Computed values

Q: What does r²SCAN give for CaNiGeN (P4/nmm)?
A: The total magnetic moment per atom is 0.00 μB per atom.

Q: What does r2SCAN+U give for Fe2ZrO5 (Cmcm)?
A: The total magnetic moment per atom is 0.00 μB per atom.

Task: estimate the r²SCAN result for LaScSb (I4/mmm).
Answer: total magnetic moment per atom 0.60 μB per atom

Task: estimate the r²SCAN result for RbInTe (Cmcm).
Answer: total magnetic moment per atom 0.00 μB per atom